compound	space group	functional	remark	maximum zone-center phonon frequency (no LO-TO splitting) [cm⁻¹]
Sr3IrO6	#225	MACE-MPA-0 (machine-learned potential)	without LO-TO splitting	781